Simulation summary

We ran PET-OMAD-S (machine-learned potential) on the CNZr$_2$(110) surface (#123) (9.3-Å-thick slab) and found that its γ$_{surf}$ is 1.59 J m-2.
When the L12 Fe$_3$Ni(111) surface (8.0-Å-thick slab) is calculated with PET-OMat-S (machine-learned potential), the γ$_{surf}$ is 2.24 J m-2.
We ran SevenNet-l3i5 (machine-learned potential) on the AlGeNa(100) surface (#129) (4.2-Å-thick slab) and found that its γ$_{surf}$ is 0.50 J m-2.
When the CuGaS$_2$(11-20) surface (#156) (5.6-Å-thick slab) is calculated with PBEsol, the γ$_{surf}$ is 0.37 J m-2.
When the hexagonal close-packed Mg(0001) surface (12.8-Å-thick slab) is calculated with PET-OMat-S (machine-learned potential), the γ$_{surf}$ is 0.51 J m-2. In experiments on Mg (P63/mmc), the mean surface energy is 0.79 J/m².
When the B20 CoSi(001) surface (#198) (8.9-Å-thick slab) is calculated with RPBE (remark: doubtful: it includes the strain energy of another functional's geometry), the γ$_{surf}$ is 1.72 J m-2.
We ran r²SCAN+rVV10 on the CdSnTe$_4$Tl$_2$(100) surface (#121) (4.3-Å-thick slab) (remark: doubtful: it includes the strain energy of another functional's geometry) and found that its γ$_{surf}$ is 0.32 J m-2.
When the orthorhombic FeSe$_2$(010) surface (14.5-Å-thick slab) is calculated with PBE (remark: doubtful), the γ$_{surf}$ is 0.94 J m-2.
We ran EAM (force field) on the TiW$_2$(001) surface (#69) (6.7-Å-thick slab) and found that its γ$_{surf}$ is 2.82 J m-2.
We ran MACE-MPA-0 (machine-learned potential) on the CNNb$_4$S$_2$(11-20) surface (#164) (5.0-Å-thick slab) and found that its γ$_{surf}$ is 1.54 J m-2.
When the As$_2$Bi$_3$GaIn$_4$(100) surface (#119) (6.9-Å-thick slab) is calculated with SevenNet-0 (machine-learned potential), the γ$_{surf}$ is 0.29 J m-2.
When the (010) surface of GaAl2P3 (Imm2) (11.6 Å film) is calculated with PBEsol, the γ$_{surf}$ is 1.03 J m-2.
When the (010) surface of TaNbAl6 (C2/m) (7.7 Å film) is calculated with r²SCAN (remark: doubtful: it includes the strain energy of another functional's geometry), the γ$_{surf}$ is 2.19 J m-2.
We ran LAK on the chalcopyrite As$_2$BeSi(110) surface (#122) (11.3-Å-thick slab) (remark: doubtful: it includes the strain energy of another functional's geometry) and found that its γ$_{surf}$ is 1.02 J m-2.
When the FeS$_2$Se$_2$Ti$_2$(010) surface (#12) (8.4-Å-thick slab) is calculated with PBEsol (remark: doubtful), the γ$_{surf}$ is 1.04 J m-2.
We ran r²SCAN on the AlGaPSb(11-20) surface (#156) (4.1-Å-thick slab) (remark: doubtful: it includes the strain energy of another functional's geometry) and found that its γ$_{surf}$ is 0.46 J m-2.
When the (11-20) surface of CdHgTe2 (P3m1) (6.9 Å film) is calculated with rSCAN (remark: doubtful: it includes the strain energy of another functional's geometry), the γ$_{surf}$ is 0.18 J m-2.
We ran WC on the CaSb$_2$(010) surface (#11) (4.3-Å-thick slab) (remark: doubtful) and found that its γ$_{surf}$ is 0.63 J m-2.
When the NTaZr(100) surface (#129) (7.7-Å-thick slab) is calculated with PBE (remark: doubtful: it includes the strain energy of another functional's geometry), the γ$_{surf}$ is 2.26 J m-2.
We ran LAK on the trigonal Te(0001) surface (15.9-Å-thick slab) (remark: doubtful: it includes the strain energy of another functional's geometry) and found that its γ$_{surf}$ is 0.43 J m-2.
We ran r²SCAN on the Al$_2$As$_2$GaP(11-20) surface (#156) (5.9-Å-thick slab) and found that its γ$_{surf}$ is 0.91 J m-2.
When the (010) surface of CoNiB (Ima2) (9.9 Å film) is calculated with LDA (remark: doubtful: it includes the strain energy of another functional's geometry), the γ$_{surf}$ is 3.71 J m-2.
When the HfO$_6$SnSr$_2$(100) surface (#87) (8.7-Å-thick slab) is calculated with SevenNet-0+D3(BJ) (machine-learned potential), the γ$_{surf}$ is 1.43 J m-2.
When the O$_5$Ta$_2$(010) surface (#59) (6.6-Å-thick slab) is calculated with PBEsol (remark: doubtful: it includes the strain energy of another functional's geometry), the γ$_{surf}$ is 0.89 J m-2.
We ran rev-vdW-DF2 on the CoNiSi$_2$(010) surface (#26) (5.7-Å-thick slab) (remark: doubtful: it includes the strain energy of another functional's geometry) and found that its γ$_{surf}$ is 3.27 J m-2.
We ran MACE-MPA-0 (machine-learned potential) on the (110) surface of Ni2GeSi (Pmm2) (6.8 Å film) and found that its γ$_{surf}$ is 0.83 J m-2.
When the alpha-NiS(10-10) surface (9.0-Å-thick slab) is calculated with MACE-MPA-0 (machine-learned potential), the γ$_{surf}$ is 0.54 J m-2.
We ran LDA on the HTaV(010) surface (#43) (9.1-Å-thick slab) (remark: doubtful: it includes the strain energy of another functional's geometry) and found that its γ$_{surf}$ is 2.27 J m-2.
We ran r²SCAN+rVV10 on the (10-10) surface of PdTe2 (P-3m1) (7.0 Å film) (remark: doubtful: it includes the strain energy of another functional's geometry) and found that its γ$_{surf}$ is 0.48 J m-2.
We ran PBE on the wurtzite SZn(10-10) surface (16.7-Å-thick slab) and found that its γ$_{surf}$ is 0.38 J m-2.
When the Si$_6$Ta$_2$V(001) surface (#21) (19.4-Å-thick slab) is calculated with PBEsol, the γ$_{surf}$ is 2.59 J m-2.
When the zinc-blende AlN(110) surface (9.3-Å-thick slab) is calculated with PBEsol, the γ$_{surf}$ is 2.44 J m-2.